Computed values

With r2SCAN meta-GGA, we obtain for B₆P (space group R3̄m) a one-dimensional rms displacement of B atoms at 0 K of 0.050 Å and a one-dimensional rms displacement of P atoms at 0 K of 0.038 Å.
With r2SCAN and HSE06, we obtain for AgO₈P₂Sr₂ (space group C2/m) a highest polar LO phonon frequency of 1141 cm⁻¹.
Calculations on Pt₄Sb₄Ti₂Zr (space group I4̄2m) with r2SCAN with spin–orbit coupling (remark: The undoped crystal's own electrons and holes change the coefficient by 10 μV/K or more up to 10¹⁹ per cm³ at 900 K, and the second set's often at heavier doping and lower temperature too. Those values hang on the gap, and on giving electrons and holes the same relaxation time. HSE06 gives these bands a gap of 1.40 eV) yield an intrinsic Seebeck coefficient along the a axis at 600 K of 274 μV K⁻¹, an intrinsic Seebeck coefficient along the a axis at 900 K of 194 μV K⁻¹, an intrinsic Seebeck coefficient along the c axis at 600 K of -349 μV K⁻¹ and an intrinsic Seebeck coefficient along the c axis at 900 K of -212 μV K⁻¹.
Calculations on InMgMnO₄ (space group P4₁22) with r2SCAN+U yield a Mg c-axis RMS displacement at 298 K of 0.076 Å, a u_rms of Mg perpendicular to c at 298 K of 0.074 Å, a Mn c-axis RMS displacement at 298 K of 0.069 Å, a u_rms of Mn perpendicular to c at 298 K of 0.061 Å, an In c-axis RMS displacement at 298 K of 0.073 Å and a u_rms of In perpendicular to c at 298 K of 0.066 Å.